underdense amorphous InGaZnO4 of density 5.53 g/cm³, H atom (neighbours In at 1.94 Å (which has 4 O), In at 1.97 Å (4 O); nearest O at 2.66 and 2.71 Å) at an O vacancy holding one H (charge +1; as H on metal; the missing O was bonded to 4 In; nearest metals In at 2.2 Å, In at 2.3 Å, In at 2.5 Å, In at 2.5 Å and Ga at 3.5 Å) by LAK on r²SCAN geometries (remark: such values missed their lab check, which had only other elements; a learned potential made the glass) => C_Q(²H) -0.032 MHz, quadrupolar asymmetry parameter η_Q 0.73